PBEsol+U run on Zn2Sc3AlO8 (R-3m) finished: mean electron effective mass = 0.39 m_e